First-principles data

## Ru(0001) surface, no adsorbates or surface termination groups, reaction GaMe3 → GaMe2* + Me* (dissociative adsorption), surface cell area 1.01 nm²
RPBE//r2SCAN+rVV10 results
remark: not checked against measurements
reaction energy at the most stable site found, from separated reactants to product: -0.87 eV

## non-crystalline InGaZnO$_{4}$ formed by cooling at 270 kelvin per picosecond, In atom (neighbours O at 2.10, 2.13, 2.15 and 2.17 Å; nearest metal Zn at 3.15 Å; 1.93 Å from the defect) with the most spin in its sphere at an O vacancy (charge +1; the missing O was bonded to 2 In, 1 Ga and 1 Zn; nearest metals In at 1.9 Å, Zn at 2.3 Å, In at 2.8 Å, Ga at 3.3 Å and Ga at 3.4 Å)
LAK on r2SCAN geometries results
remark: not checked against measurements; a learned potential made the glass; it may ionize in a larger cell; the isotropic part lacks core polarization; this form is never the stable one in HSE06
a$_{iso}$(¹¹⁵In): 4628 MHz
¹¹⁵In A-tensor principal value (smallest by absolute value): 4542 MHz
principal ¹¹⁵In hyperfine coupling constant of intermediate magnitude: 4552 MHz
principal ¹¹⁵In hyperfine coupling constant of greatest magnitude: 4789 MHz